DFT results

* zinc uranate (ZnUO$_{4}$) (space group Cmmm): DFT (r2SCAN) main component V$_{zz}$ of the EFG tensor at Zn -9.29 ×10²¹ V/m², asymmetry parameter of the electric field gradient at Zn 0.41, unsigned quadrupole coupling constant (QCC) of Zn 27.4 MHz, frequency of the uppermost Zn NQR line 7.97 MHz, main component V$_{zz}$ of the EFG tensor at U -78.1 ×10²¹ V/m², asymmetry parameter of the electric field gradient at U 0.35
* GeVTe$_{3}$ (space group R$\bar{3}$): r2SCAN+rVV10 main component V$_{zz}$ of the EFG tensor at Ge -6.34 ×10²¹ V/m², asymmetry parameter of the electric field gradient at Ge 0.34, unsigned quadrupole coupling constant (QCC) of Ge 30.1 MHz, frequency of the uppermost Ge NQR line 4.96 MHz, main component V$_{zz}$ of the EFG tensor at V -4.62 ×10²¹ V/m², asymmetry parameter of the electric field gradient at V 0.86
* KSbPo$_{2}$ (space group C2/c): r2SCAN+rVV10 main component V$_{zz}$ of the EFG tensor at K 1.70 ×10²¹ V/m², asymmetry parameter of the electric field gradient at K 0.41, unsigned quadrupole coupling constant (QCC) of K 2.47 MHz, frequency of the uppermost K NQR line 1.27 MHz, main component V$_{zz}$ of the EFG tensor at Sb -12.4 ×10²¹ V/m², asymmetry parameter of the electric field gradient at Sb 0.93
* NaMo3O4(PO4)3 (space group P-1): r2SCAN+U main component V$_{zz}$ of the EFG tensor at Na -1.09 ×10²¹ V/m², asymmetry parameter of the electric field gradient at Na 0.74, unsigned quadrupole coupling constant (QCC) of Na 2.73 MHz, frequency of the uppermost Na NQR line 1.48 MHz